DFT results

formula  method  W_sep [J m⁻²]  shortest nearest-neighbor distance across the interface [Å]  contact potential V_c [eV]
bismuth iridate (111) (Fd-3m)/titanium monosilicide (001) (Pnma) interface  r2SCAN+rVV10  3.12  1.71  -0.0888
Fd-3m YNi2(100) on Pm-3m NdHg(110)  r2SCAN+rVV10  2.45  2.55  0.450